First-principles data

r2SCAN+rVV10 gives La4PdPTe2 in P2/m a principal EFG component V_zz at the P site of 0.53 ×10²¹ V/m² and a P quadrupolar asymmetry parameter η_Q of 0.18.